rev-vdW-DF2//PBE0-D3(BJ) predicts that the gas-phase reaction NbI4 → NbI3 + I (remark: not checked against measurements) has a ΔH_298K of reaction of 293.6 kJ/mol. r²SCAN+rVV10 predicts that antipolar orthorhombic Pbca Hf₀.₅Zr₀.₅O₂ with cation fractions of 12.5% lutetium and 12.5% niobium (stress-free, Hf₁₂Zr₁₂Lu₄Nb₄O₆₄ SQS supercell, one configuration) has an effective coordination number around Nb of 6.6, an average bond length l_av of Nb of 2.048 Å, an effective coordination number around O of 3.4 and an average bond length l_av of O of 2.131 Å. a mean-field microkinetic model on r²SCAN+rVV10//rev-vdW-DF2 (worse than guessing on published processes) gives the thermal ALD cycle MoF₆ → purge → SiHCl₃ → purge → H₂ → purge for Mo₃Si on the Si-terminated (110) surface of Mo₃Si (doses: 10 Pa for 2 s then 100 Pa for 10 s then 100 Pa for 10 s, with 5 s purges) (remark: this model missed its lab check; some by-products' volatility is assumed; saturation is unsure, as dense layers rebuild the surface; no growth of Mo3Si; that may be false, as this functional puts deposition too far uphill; not yet steady) a net GPC (Mo, 100 °C) of 0.14 atoms/nm² and a net GPC (Si, 100 °C) of 0.47 atoms/nm². r2SCAN predicts that a Ga atom (bonded to 5 O; 3.86 Å from the defect) at an O vacancy holding one H (charge -1; as H on metal; the missing O was bonded to 4 Ga; nearest metals Ga at 1.2 Å, Ga at 1.5 Å, Ga at 3.2 Å, Ga at 3.4 Å and Ga at 3.4 Å) in amorphous Ga2O3 (remark: not checked against measurements; a learned potential made the glass; metals trap two of the electrons, and in HSE06 such forms are almost never as stable as charge +1; without the cell's charged background, about 0.2 eV higher per unit of positive charge; with the core hole its sign may differ) has a ΔE_B(Ga 1s, initial state) with respect to the pristine-film Ga average of 0.17 eV and a Ga 1s binding energy shift in the initial-state approximation, relative to the same atom without the defect of -0.07 eV. r²SCAN+rVV10 predicts that a surface Si atom (bonded to 4 Ni and Si, and to Cl of the adsorbate; 0.1 Å above the adsorbate-free surface's top heavy atom) beside reacted PCl3 (split into Cl2P (on Ni and Si) and Cl (on Si)) on bare NiSi(010), in the setting Pnma, whose b is the shortest axis (coverage 0.89 per nm²) (remark: the thin slab distorts; the surface is metastable, as it has a lower form; other products may be lower) has a distance from Si to its nearest bonded Ni neighbour of 2.25 Å, a distance from Si to its farthest bonded Ni neighbor of 2.42 Å, a silicon–silicon bond length of 2.49 Å and a substrate–adsorbate bond distance d(Si–Cl) of 2.09 Å. RPBE//rev-vdW-DF2 predicts that breakdown of Al(CH₂CHCH₂)(C₂H₅) already adsorbed on Al/Ir-terminated IrAl(110) into Al(CH₂CHCH₂)* and C₂H₅* (remark: this method puts whole depositions too far uphill) has an energy change of the surface reaction, each species adsorbed on its own of 0.50 eV. harmonic transition-state theory on RPBE//rev-vdW-DF2 predicts that Ta(CO)₄* → Ta(CO)₃* + CO* on Al-terminated Al₃Ta(110) has a lg(k_fwd/s⁻¹) at 200 °C of 9.1, a lg(k_fwd/s⁻¹) at 300 °C of 9.8, a lg(k_fwd/s⁻¹) at 400 °C of 10.4 and a base-10 logarithm of the per-site reverse rate constant in s⁻¹ at 300 °C and unit coverages of 8.4. ωB97M-V/C-PCM//B3LYP-D4 predicts that Si-N bond breaking by OH⁻(aq) in SiCN modeled as a Si(OH)₃-NHSi(CH₃)₃ cluster (plus 3 explicit H2O, etchant conc. 1 M, proceeding associatively on a path other than the lowest found) (remark: this method missed its lab check; ωB97M-V's Si-N barriers are far below those from measured etch rates) has a free energy of activation ΔG_act (25 °C, max. rise from reactants or any prior minimum) of 60.7 kJ/mol.